## WP (F-43m), at 10 GPa
PET-OMat-S (machine-learned potential) results
enthalpy relative to the WC-type phase: 1296 meV/atom